Al4GeTe4 (I-4, No. 82) / r²SCAN+rVV10 / elastic shear modulus 25 GPa / E 63 GPa
sigma-Nb2Al / r²SCAN / elastic shear modulus 90 GPa / E 229 GPa
ScSb24As7S48 (Cm, No. 8) / r²SCAN+D4 / elastic shear modulus 16 GPa / E 39 GPa
CrGeSbO6 (P4_2nm, No. 102) / r²SCAN+U+rVV10 / elastic shear modulus 127 GPa / E 324 GPa
Zr3SnO7 (P2_1, No. 4) / r²SCAN / elastic shear modulus 51 GPa / E 137 GPa
LaVO3 (Pnma) / r²SCAN / elastic shear modulus 73 GPa / E 194 GPa
CdAlSbS (R3m) / r²SCAN+rVV10 / elastic shear modulus 24 GPa / E 64 GPa
BaCo2Si2 (I4/mmm, No. 139) / r²SCAN / elastic shear modulus 53 GPa / E 130 GPa
W5N6 (P6_3/mcm, No. 193) / r²SCAN+rVV10 / elastic shear modulus 247 GPa / E 604 GPa
BaTa2V2O11 (R-3m, No. 166) / r²SCAN+U / elastic shear modulus 44 GPa / E 114 GPa
SrNiSn3 (I4mm, No. 107) / PBEsol / elastic shear modulus 28 GPa / E 73 GPa
La6CoPd2 (P2_1/c, No. 14) / r²SCAN / elastic shear modulus 11 GPa / E 31 GPa
Pd8Al2Sb (C2/m, No. 12) / r²SCAN / elastic shear modulus 38 GPa / E 104 GPa
CaGe3Se4 (Pm, No. 6) / r²SCAN+rVV10 / elastic shear modulus 22 GPa / E 56 GPa
Pd13Hg3 (I4/mmm, No. 139) / r²SCAN / elastic shear modulus 44 GPa / E 122 GPa
YHfB4 (Pmmm, No. 47) / r²SCAN / elastic shear modulus 198 GPa / E 450 GPa
Hf6CN2 (P-31m, No. 162) / PBEsol / elastic shear modulus 58 GPa / E 157 GPa
LaOs4Ge6 (I-42m, No. 121) / r²SCAN / elastic shear modulus 91 GPa / E 233 GPa
Bi4InTe7 (P-3m1) / PBEsol / elastic shear modulus 17 GPa / E 43 GPa
Ba3BiP (P2_1/c, No. 14) / r²SCAN+rVV10 / elastic shear modulus 12 GPa / E 31 GPa
Li4Ca2MgSi2N6 (C2/m, No. 12) / r²SCAN+rVV10 / elastic shear modulus 92 GPa / E 217 GPa
tetragonal cerium dicarbide (I4/mmm, No. 139) / r²SCAN / elastic shear modulus 41 GPa / E 105 GPa
NiAs-type VP (P63/mmc), no spin / r²SCAN / elastic shear modulus 116 GPa / E 287 GPa
La3Mg4In4 (Immm, No. 71) / r²SCAN / elastic shear modulus 37 GPa / E 90 GPa
ordered MgSe0.875S0.125 (F-43m, No. 216) / r²SCAN / elastic shear modulus 18 GPa / E 49 GPa
Ti3Co4Ga (P4/mmm, No. 123) / r²SCAN / elastic shear modulus 96 GPa / E 242 GPa
Hg8Cd3WTe8S4 (Cm) / r²SCAN+rVV10 / elastic shear modulus 11 GPa / E 29 GPa
TiVC (Pnma) / r²SCAN / elastic shear modulus 126 GPa / E 310 GPa
Er3Mn2Co7 (R-3m, No. 166) / r²SCAN / elastic shear modulus 36 GPa / E 98 GPa
CaCu3MnRu3O12 (R-3, No. 148) / r²SCAN / elastic shear modulus 104 GPa / E 272 GPa
ordered Cs0.25Na0.75Li3SiO4 (I4/m, No. 87) / r²SCAN / elastic shear modulus 43 GPa / E 109 GPa
Ta5Rh (Cmmm, No. 65) / r²SCAN / elastic shear modulus 91 GPa / E 241 GPa